Compound	System	Functional	Remark	Exit angle of the reflected Ar (from the normal) [degrees]	Scattering angle of the reflected Ar (from its incident direction) [degrees]
fluorinated monoclinic HfO2(-111), with 18.3 F per nm²	one impact of a neutral 25 eV Ar atom, incident at 30° from the normal, on a line that passes 1.02 Å from F 1.2 Å above the top and 1.97 Å from F 1.0 Å above the top, slab at 0 K	r2SCAN molecular dynamics	not checked against measurements; one trajectory, not a mean	25	125